formula & system & functional & remark & relative energy with respect to the ferroelectric Pca2_1 phase [meV per formula unit] \\
\hline
Pb-doped antipolar orthorhombic Pbca Hf0.5Zr0.5O2 with 9.38% Pb on the cation sites and 4.69% charge-compensating O vacancies on the O sites & stress-free, one quasi-random Zr15Hf14Pb3O61 cell & HSE06 on r2SCAN+rVV10 geometries & not checked against measurements & -3.5 \\